When v(Te)^{×} (site 1 of 3) in triclinic ordered Sb2Se0.5Te2.5 (space group P-1, No. 2) (30-atom supercell, elemental reference states) is calculated with LDA (remark: doubtful: it includes the strain energy of another functional's geometry), the ΔEf is 1.58 eV.